| crystal | space group | system | functional | ionization energy [eV] |
|---|---|---|---|---|
| rhombohedral Sn3TeSe8 | R-3m | isolated sheet, number of layers: 1 | rVV10 | 5.8 |